Calculations on a Zn atom (neighbours O at 1.87, 1.92 and 1.93 Å; nearest metal Ga at 3.01 Å; 2.61 Å from the defect) at an O vacancy (charge +2; the missing O was bonded to 2 Ga and 1 Zn; nearest metals Zn at 2.6 Å, Zn at 3.0 Å, Ga at 3.1 Å, Ga at 3.2 Å and Ga at 3.6 Å) in amorphous gallium-zinc oxide (2:1 Ga:Zn) with LAK ΔSCF on r2SCAN geometries (remark: not checked against measurements; a learned potential made the glass; without the cell's charged background, about 0.2 eV higher per unit of positive charge) yield a core-level Zn 2p binding-energy shift (relative to its element's mean in the defect-free film) of 1.01 eV.

With LAK ΔSCF on r2SCAN geometries, we obtain for a Zn atom (neighbours O at 1.94, 2.00 and 2.01 Å; H at 1.74 Å; nearest metal Zn at 2.74 Å; 1.74 Å from the defect) at an O vacancy holding one H (charge +1; as H on metal; the missing O was bonded to 2 In and 1 Zn; nearest metals Zn at 2.0 Å, In at 2.1 Å, In at 2.5 Å, Zn at 2.8 Å and Zn at 3.2 Å) in amorphous indium-zinc oxide (1:5 In:Zn) (remark: not checked against measurements; a learned potential made the glass; without the cell's charged background, about 0.2 eV higher per unit of positive charge) a core-level Zn 2p binding-energy shift (relative to its element's mean in the defect-free film) of 0.26 eV.

With HSE06 ΔSCF on r2SCAN geometries, we obtain for a Zn atom (with a share of the trapped electrons; neighbours O at 1.98, 2.07 and 2.09 Å; nearest metal Zn at 2.54 Å; 1.74 Å from the defect) at an O vacancy (charge 0; the missing O was bonded to 4 Zn; nearest metals Zn at 1.3 Å, Zn at 1.7 Å, Zn at 1.8 Å, Zn at 2.9 Å and Zn at 3.5 Å) in amorphous gallium-zinc oxide (1:5 Ga:Zn) (remark: not checked against measurements; a learned potential made the glass) a core-level Zn 2p binding-energy shift (relative to its element's mean in the defect-free film) of -0.17 eV.